Simulation summary

formula  symmetry  method  remark  net magnetic moment [μB per atom]
Cu₂Bi₄Te  C2/m  r2SCAN+rVV10  -  0.00
Cs3YBiSb  Pmmm  r²SCAN  the magnetic order is undecided  0.05
HfOS  R-3m  r2SCAN+rVV10  -  0.00
Mo8O15N  P1  r²SCAN  the magnetic order is undecided  0.03